r²SCAN run on MgPdTe in Pnma finished: shear elastic modulus = 21 GPa, E-modulus = 57 GPa
r2SCAN+rVV10 run on BaZnOS in Cmcm finished: shear elastic modulus = 41 GPa, E-modulus = 103 GPa
r2SCAN+rVV10 run on NaCuS2 in Pnnm finished: shear elastic modulus = 19 GPa, E-modulus = 48 GPa
r2SCAN+rVV10 run on TaFeP in Pnma finished: shear elastic modulus = 163 GPa, E-modulus = 412 GPa
r2SCAN+rVV10 run on Pd₂TiIn in Fm3̄m finished: shear elastic modulus = 33 GPa, E-modulus = 93 GPa
r²SCAN run on Cu₈ScGa₇O₁₆ in C2/m finished: shear elastic modulus = 63 GPa, E-modulus = 167 GPa
GGA-PBEsol run on Ti₄Hg₂N in Fd3̄m finished: shear elastic modulus = 53 GPa, E-modulus = 142 GPa
r2SCAN+rVV10 run on AgMg2InSe4 in Cm finished: shear elastic modulus = 14 GPa, E-modulus = 38 GPa